crystal; symmetry; functional; result
intermetallic TaW₇; Im-3m; r2SCAN; "ρ 18.87 g cm⁻³; decomposition energy ΔE_d (compound minus competing phases) 1 meV/atom; N(E_F) 0.36 per eV per atom"
sodalite-type Ca₄Al₆O₁₃; -; r2SCAN; magnetic moment per atom 0.00 μ_B/atom